Computed values

Formula & System & Method & Voronoi spin population of the atom [electrons] \\
\hline
4H-SiC & Si-Si pair (Si_C–Si_C), 4H polytype, charge +1, spin 1/2, on the hexagonal site of C and the hexagonal site of C, about Cs symmetry, nucleus: Si with 4 C at 1.85 to 1.90 Å, 3.72 Å from the atom with the most spin, mean of 2 alike & r2SCAN on HSE06 geometries & 0.005 \\